Compound, Space group, System, Functional, Result
Co2GaAl, P4/mmm, +2% biaxial strain in the (110) plane, DFT (PBE), "density of states within about 0.2 eV of the Fermi level 0.557 states/eV per atom; mean Fermi velocity 2.491 10⁵ m/s; energy relative to the unstrained cell 9.670 meV/atom; mean in-plane stress, positive in tension 6.333 GPa"
Fe2RuPt, P4/mmm, under 2 GPa pressure, vdW-DF-cx, density of states within about 0.2 eV of the Fermi level 1.461 states/eV per atom; spin polarisation near the Fermi level -32.07 %; largest spin moment on one atom 2.446 μB